According to DFT-r2SCAN, OsLaO3 (space group Pnma) has a formation energy of -2.18 eV per atom. At the DFT-r2SCAN level, AgPt2Ca2 (space group Immm) shows a density of 8.90 g/cm³, an energy above competing phases of -32 meV/atom, a cohesive energy of 4.50 eV/atom and a states at Fermi level of 0.31 per eV per atom. According to DFT-r2SCAN, a (20-1)-oriented Sb2AsS2 surface (space group C2/m) has an ionization energy of 4.58 eV. At the DFT-r2SCAN level, melilite-type BeCa2Si2O7 shows a calculated band gap of 5.80 eV. According to r2SCAN with the coupling to phonons, Ga4Ca3 (space group Immm) has a Sommerfeld coefficient γ in r2SCAN, with any correction for spin-orbit coupling of 12.43 mJ/(mol K²). At the r2SCAN, for the best-conducting or the mean polarisation level, Sc5As4S (space group Immm) shows an energy of the lowest plasmon for the best-conducting or the mean polarisation of 0.89 eV. According to r2SCAN, harmonic, CuNpPO (space group P4/nmm) has a top of the phonon spectrum by r2SCAN of 508 cm⁻¹, a lowest phonon among the waves that double the cell (negative if imaginary) by r2SCAN of 44 cm⁻¹, a ratio of the lowest phonon gap's upper edge to its lower (1 if there is no gap) by r2SCAN of 1.24 and a harmonic heat capacity per volume at 298 K by r2SCAN of 2.472 MJ/(m³·K). At the DFT-HSE06 level, Y2Te3 (space group Fddd) shows a calculated least direct gap of 1.28 eV, a density of 5.29 g/cm³ and an energy above competing phases of -106 meV/atom. At the DFT-r2SCAN level, C11b Al2Fe shows a bulk modulus of 126 GPa. At the DFT-r2SCAN level, Ti6ON (space group P-31c) shows a formation energy of -1.30 eV per atom. At the DFT-PBEsol level, HgCu4Nd (space group F-43m) shows a density of 10.66 g/cm³, an energy above competing phases of -8 meV/atom and a states at Fermi level of 0.49 per eV per atom. According to r2SCAN+rVV10, a (10-1)-oriented BiCaO3 surface (space group P21/c) has a surface energy of 1.04 J/m². At the DFT-r2SCAN level, a (11-20)-oriented InLu2 surface (space group P63/mmc) shows a surface energy of 1.04 J/m². According to derived from AMSET without the carriers' screening of phonons (r2SCAN's bands fitted to HSE06's, with spin-orbit coupling), and from the phonons' Boltzmann equation (r2SCAN+rVV10), OsSbTe (space group P21/c) has a peak figure of merit with electrons at 300 K for the calculated lattice of 0.0078. According to Boltzmann equation in the hybrid HSE06, with Si's mass set to 72.6, Mo2SiO8 (space group P2/c) (temperature: 300, mass of: Si, mass: 72.6) has a mean lattice thermal conductivity at 300 K by the Boltzmann equation in HSE06, with one element's mass changed of 7.64 W/(m K), a lattice thermal conductivity in its best direction at 300 K by the Boltzmann equation in HSE06, with one element's mass changed of 9.69 W/(m K), a lattice thermal conductivity in its worst direction at 300 K by the Boltzmann equation in HSE06, with one element's mass changed of 6.48 W/(m K), a ratio of the best direction's lattice thermal conductivity to the worst's at 300 K by the Boltzmann equation in HSE06, with one element's mass changed of 1.50, a mean lattice thermal conductivity with one isotope of each element at 300 K by the Boltzmann equation in HSE06, with one element's mass changed of 7.71 W/(m K) and a mean width of the phonons, as a share of their frequency, at 300 K by the Boltzmann equation in HSE06, with one element's mass changed of 1.71 %. According to r2SCAN+rVV10, Sc5SbSe4 (space group Immm) has a width of the hyperbolic range of photon energy of 0.00 eV, a chroma C* of 6, a lightness L* of 54.7, a redness a* of 5, a yellowness b* of -3 and a least plasma energy over polarisations of 4.03 eV.